When the 60 In atoms in amorphous In-Ga-Zn oxide (In:Ga:Zn = 10:1:1) (defect-free, quenched sample 5) is calculated with r²SCAN (remark: not checked against measurements; a learned potential made the glass), the mean initial-state In 1s binding-energy shift (of the 31 bonded to 5 O, relative to the mean of all) is 0.09 eV and the mean initial-state In 1s binding-energy shift (of the 29 bonded to 6 O, relative to the mean of all) is -0.10 eV.

We ran r²SCAN on the 60 In atoms in In-Zn-O in the amorphous phase (In:Zn at. ratio 5:1) (undefected host, quenched structure no. 5) (remark: not checked against measurements; a learned potential made the glass) and found that its mean initial-state In 1s binding-energy shift (of the 26 bonded to 5 O, relative to the mean of all) is 0.02 eV and its mean initial-state In 1s binding-energy shift (of the 32 bonded to 6 O, relative to the mean of all) is -0.05 eV.